Computed values

## H-terminated Si(100)-(2×1) (one H per dimer atom), surface Si atom (bonded to 3 Si, and to Ti of the adsorbate; 0.2 Å above the adsorbate-free surface's top heavy atom) beside the adsorbed product of the step Si-H* + Ti(NMe2)4 → Si-Ti(NMe2)3* + HNMe2, 0.85 nm⁻² coverage
PBEsol ΔSCF on r2SCAN+rVV10 geometries results
remark: its lab check passed, but had no case like this; the product may have lower forms
core-level Si 2p3/2 binding energy (from the vacuum level of the adsorbate-free surface, calibrated to one measured line): 103.67 eV
core-level Si 2p3/2 binding-energy shift (relative to the substrate's own line): -0.32 eV

## pristine CoSi2(111) terminated by a complete Si–Co–Si triple layer, surface Si atom (bonded to 4 Co and 3 Si, and to W of the adsorbate; 1.6 Å below the adsorbate-free surface's top heavy atom) beside reacted WCl5 (split into Cl2W (on Co and Si), 2 × Cl (on Si) and Cl (on Co and Si)), 0.91 nm⁻² coverage
PBEsol ΔSCF on r2SCAN+rVV10 geometries results
remark: its lab check passed, but had no case like this; other products may be lower
core-level Si 2p3/2 binding energy (from the Fermi level, calibrated to one measured line): 99.52 eV
core-level Si 2p3/2 binding-energy shift (relative to the substrate's own line): -0.06 eV